α-quartz SiO<sub>2</sub>(0001) with 9.7 geminal silanols per nm² after substituting Cl for 6.3 OH per nm², one impact of a neutral 25 eV Ar atom, incidence along the surface normal, impact parameter 1.52 Å with respect to Cl at height 0.7 Å and 1.33 Å with respect to O at depth 2.2 Å, surface temperature 0 K, depth counted downward from the top host atom by r²SCAN molecular dynamics (remark: one trajectory, not a mean) → instantaneous separation r between the projectile and its nearest neighbour at 39.4 fs 2.15 Å, instantaneous separation r between the projectile and its nearest neighbour at 46.9 fs 2.27 Å, instantaneous separation r between the projectile and its nearest neighbour at 57.4 fs 1.80 Å, instantaneous separation r between the projectile and its nearest neighbour at 99.4 fs 2.63 Å, instantaneous separation r between the projectile and its nearest neighbour at 259.9 fs 2.47 Å, instantaneous separation r between the projectile and its nearest neighbour at 393.4 fs 2.92 Å